{"compound": "MgAl2O4 spinel", "system": "aluminum-site lithium", "method": "DD-RSH-CAM", "nearest-neighbour Li–O distance, charge state +2 [angstrom]": 1.76, "displacement of Li from the lattice site in charge state +2 [angstrom]": 0.48, "nearest-neighbour Li–O distance, charge state +1 [angstrom]": 1.88, "displacement of Li from the lattice site in charge state +1 [angstrom]": 0.38, "nearest-neighbour Li–O distance, charge state 0 [angstrom]": 1.87, "displacement of Li from the lattice site in charge state 0 [angstrom]": 0.38}
{"compound": "rhombohedral BaTiO3", "system": "lithium interstitial", "method": "DFT-r2SCAN", "nearest-neighbour Li–O distance, charge state +1 [angstrom]": 1.92}